C10H12P2O4 in P-1
functional: r2SCAN+D3(BJ)
harmonic average of the effective mass of holes over crystal directions: 2.114 m0

InB2N2As in Fmm2
functional: DFT-LDA
DOS near EF (about ±0.2 eV): 0.061 states/eV per atom